[r2SCAN with HSE06 band edges] Si(111) with a NbPt2 overlayer (remark: this method failed its lab check): n-type SBH = 0.74 eV, p-type SBH = 0.38 eV
[r2SCAN+rVV10 with HSE06 band edges] CoSi2(111)/Si(111) contact (remark: this method failed a lab check: a barrier's change between two metals on one substrate): n-type SBH = 0.60 eV, p-type SBH = 0.51 eV [measured: CoSi2 on Si: Schottky barrier for electrons = 0.64 eV (film, (111) face, n-type, epitaxial single-crystal CoSi2, I-V), Schottky barrier for holes = 0.42 eV (single crystal, film, (110) face, epitaxial, 8-fold interface)]
[r2SCAN meta-GGA] interfacial C_N in ZrB2(0001)/GaN(0001), impurity sheet density 2.85×10¹⁴ cm⁻² (remark: the cell has a built-in field; a lone dopant may differ; an idealized interface; this method failed its lab check on Si and Ge): electron barrier height = 1.16 eV, Schottky barrier height for holes = 1.19 eV
[r2SCAN with HSE06 band edges] AlGaAs2(001) with a RuO2 overlayer (remark: this method failed a lab check: a barrier's change between two contacts on one III–V crystal; this method failed a lab check: a barrier's change between two nitrides or other such compounds on Si or Ge): n-type SBH = 1.00 eV, p-type SBH = 0.74 eV
[r2SCAN+rVV10 with HSE06 band edges] monolayer SnS2 on Zr(0001) (remark: the sheet didn't stay whole; this method failed a lab check: a barrier's change between two contacts, against spectra): n-type SBH = 1.233 eV, p-type SBH = 1.23 eV
[r2SCAN+rVV10 with HSE06 band edges] monolayer GaSe on W(111) (remark: the sheet didn't stay whole; this method failed a lab check: a barrier's change between two contacts, against spectra): n-type SBH = 1.621 eV, p-type SBH = 1.367 eV
[r2SCAN+rVV10 with HSE06 band edges] 1L-GaS contacted by RuO2(110) (remark: this method failed a lab check: a barrier's change between two contacts, against spectra): n-type SBH = 1.867 eV, p-type SBH = 1.407 eV
[r2SCAN with HSE06 band edges] Nb3Sn on O-terminated diamond(111) (remark: this method failed its lab check): n-type SBH = 4.00 eV, p-type SBH = 1.30 eV
[r2SCAN with HSE06 band edges] MoNi3 on ZnO(000-1) (remark: this method failed its lab check): n-type SBH = 0.19 eV, p-type SBH = 2.31 eV
[r2SCAN+rVV10 with HSE06 band edges] PdCu3(100)/CaO(100) contact (remark: this method failed a lab check: a barrier's change between two metals on one substrate): n-type SBH = 2.84 eV, p-type SBH = 2.48 eV
[r2SCAN+rVV10 with HSE06 band edges] Fe3Al2Si4(001)/cubic ZrO2(111) contact (remark: this method failed a lab check: a barrier's change between two metals on one substrate): n-type SBH = 1.21 eV, p-type SBH = 3.78 eV
[r2SCAN with hybrid band edges] SiN0.19O1.71 on 1L-WSe2 (remark: a learned potential made the glass; this method failed its lab check): conduction band offset ΔE_c (positive if lower in WSe2) = 2.07 eV, valence band offset ΔE_v (positive if lower in SiN0.19O1.71) = 4.713 eV
[r2SCAN with HSE06 band edges] VSi2 on AlSb(001) (remark: this method failed a lab check: a barrier's change between two contacts on one III–V crystal; this method failed a lab check: a barrier's change between two nitrides or other such compounds on Si or Ge): n-type SBH = 1.10 eV, p-type SBH = 0.47 eV
[r2SCAN with HSE06 band edges] AlN(0001) with an YS overlayer (remark: this method failed its lab check): n-type SBH = 1.76 eV, p-type SBH = 3.85 eV
[r2SCAN+rVV10 with HSE06 band edges] P63/mcm Hf5Ge3(0001) on P63/mmc InSe(0001) (remark: this method failed a lab check: a barrier's change between two metals on one substrate): n-type SBH = 0.49 eV, p-type SBH = 0.64 eV
[r2SCAN+rVV10 with HSE06 band edges] Nb3Sn(110)/TaRuSb(110) contact (remark: this method failed a lab check: a barrier's change between two metals on one substrate): n-type SBH = 0.60 eV, p-type SBH = 0.65 eV
[r2SCAN with HSE06 band edges] ZnO(0001) with a Zr5Si3 overlayer (remark: this method failed its lab check): n-type SBH = -1.02 eV, p-type SBH = 3.52 eV
[r2SCAN with HSE06 band edges] InAlP2(110) with a Sc overlayer (remark: this method failed a lab check: a barrier's change between two contacts on one III–V crystal; this method failed a lab check: a barrier's change between two nitrides or other such compounds on Si or Ge): n-type SBH = 0.82 eV, p-type SBH = 1.41 eV
[r2SCAN with HSE06 band edges] Si(111) with a Nb2Se overlayer (remark: this method failed its lab check): n-type SBH = 0.39 eV, p-type SBH = 0.73 eV
[r2SCAN with HSE06 band edges] GaN(000-1) with a Gd overlayer (remark: this method failed its lab check; 4f levels left out): n-type SBH = 0.75 eV, p-type SBH = 2.40 eV
[r2SCAN with HSE06 band edges] Nb3Pt on Ga2AsSb(001) (remark: this method failed its lab check): n-type SBH = 0.07 eV, p-type SBH = 0.34 eV
[r2SCAN+rVV10 with HSE06 band edges] Cu3Au(111)/zinc blende-type SiC(110): n-type SBH = 0.73 eV
[r2SCAN+rVV10 with HSE06 band edges] Ni2Si(100)/Y2SiO5(20-1) contact (remark: this method failed a lab check: a barrier's change between two metals on one substrate): n-type SBH = 2.54 eV, p-type SBH = 4.02 eV
[r2SCAN with HSE06 band edges] Si(001) with a ScCu overlayer (remark: this method failed its lab check): n-type SBH = 0.14 eV, p-type SBH = 0.98 eV